* Sn2HfTe6 [C2/m], on the lattice of Sn2TiTe6: rev-vdW-DF2 average DOS within approximately ±0.2 eV of the Fermi level 0.665 states/eV per atom
* Zr<sub>5</sub>Si [R32, #155]: DFT-PBEsol average DOS within approximately ±0.2 eV of the Fermi level 0.998 states/eV per atom
* Ta2Nb7 [C2/m], +2% biaxial strain in the (100) plane: DFT-PBEsol average DOS within approximately ±0.2 eV of the Fermi level 1.421 states/eV per atom, direction-averaged in-plane stress σ<sub>ip</sub> (positive for tension) 2.133 GPa
* HfGe<sub>2</sub> [Fddd, #70]: DFT-HSE06 average DOS within approximately ±0.2 eV of the Fermi level 0.275 states/eV per atom
* Co<sub>2</sub>N [Pnnm, #58], (001) in-plane biaxial strain of +2.4%, no out-of-plane cell relaxation: mBEEF average DOS within approximately ±0.2 eV of the Fermi level 0.785 states/eV per atom, energy difference ΔE with respect to the unstrained lattice 18.37 meV atom⁻¹, direction-averaged in-plane stress σ<sub>ip</sub> (positive for tension) 13.04 GPa
* Pd<sub>3</sub>AgCu<sub>2</sub> [P4/mmm, #123]: DFT-r2SCAN average DOS within approximately ±0.2 eV of the Fermi level 0.771 states/eV per atom, unscreened plasma energy averaged over polarisation directions 5.457 eV, in-plane Drude plasma frequency 5.775 eV, direction-averaged resistivity scaling figure of merit (ρ<sub>0λ</sub>) 12.43 10⁻¹⁶ Ω m², in-plane ρ<sub>0</sub> × λ (⊥ c) 10.84 10⁻¹⁶ Ω m², ρ × λ parallel to the c axis 17.59 10⁻¹⁶ Ω m²
* TaW2CN2 [C2], at 5 GPa: TASK average DOS within approximately ±0.2 eV of the Fermi level 0.294 states/eV per atom
* GaAlPN [Pmm2, #25]: DFT (LDA) average DOS within approximately ±0.2 eV of the Fermi level 0.080 states/eV per atom, isotropic shear modulus μ (Hill approximation) 65.17 GPa, Hill Young's modulus E<sub>H</sub> 167.8 GPa, VRH Poisson's ratio 0.288, empirical Vickers hardness estimate 9.840 GPa, speed of sound (longitudinal, polycrystalline) 7.450 km s⁻¹
* Ag<sub>2</sub>Zn [I4/mmm, #139], (100) in-plane biaxial strain of +2.4%: DFT-r2SCAN average DOS within approximately ±0.2 eV of the Fermi level 0.273 states/eV per atom, average band velocity magnitude at E<sub>F</sub> 12.07 10⁵ m/s, direction-averaged in-plane stress σ<sub>ip</sub> (positive for tension) 1.314 GPa
* NbPt<sub>2</sub> [Immm, #71], (001) in-plane biaxial strain of -1.6%: r2SCAN+SOC average DOS within approximately ±0.2 eV of the Fermi level 0.487 states/eV per atom, average band velocity magnitude at E<sub>F</sub> 6.476 10⁵ m/s, energy difference ΔE with respect to the unstrained lattice 12.81 meV atom⁻¹, direction-averaged in-plane stress σ<sub>ip</sub> (positive for tension) -8.270 GPa
* NiCuIn [F-43m, #216], lattice parameters set to NiAuIn values: TM average DOS within approximately ±0.2 eV of the Fermi level 0.562 states/eV per atom, average band velocity magnitude at E<sub>F</sub> 6.750 10⁵ m/s, maximum local spin moment 0.000 μB
* Ti<sub>2</sub>Au<sub>3</sub> [C2/m, #12]: DFT (LDA) average DOS within approximately ±0.2 eV of the Fermi level 1.254 states/eV per atom, near-E<sub>F</sub> spin polarization 21.99 %, maximum local spin moment 0.328 μB